Within MS2, Hg<sub>5</sub>Sn<sub>3</sub> (P4/mmm) (remark: doubtful) is found to have a DOS within ~0.2 eV of E<sub>F</sub> of 0.414 states/eV per atom.
Ge<sub>5</sub>S<sub>2</sub>Se<sub>4</sub>Te<sub>4</sub> (P3m1) was studied in HSE06+D3(BJ), where its DOS within ~0.4 eV of E<sub>F</sub> equals 0.342 states/eV per atom.